Computed values

- Ga3IrY4 (space group Pmm2): r2SCAN meta-GGA resistivity times mean free path along worst axis 73.8 ×10⁻¹⁶ Ω m²
- Co2Fe2Pt3 (space group Cmmm): r2SCAN meta-GGA resistivity times mean free path along worst axis 19.8 ×10⁻¹⁶ Ω m², spin polarisation of current 54 %